DFT results

formula; space group; case; functional; result
barium tin sulfide (Ba3SnS4); Pmm2, No. 25; pressure: 2 GPa; DFT-PBEsol; computed smallest direct gap 1.126 eV
CaSc2O4; Fd-3m; -; SevenNet-l3i5+D3(BJ) (machine-learned potential); compression modulus 129 GPa
Sr4AsBiO; I4mm; -; DFT-HSE06; cell volume per atom 29.9 Å^3/atom
Ag2SbOF5; Imm2, No. 44; -; SG4; computed bandgap energy 1.30 eV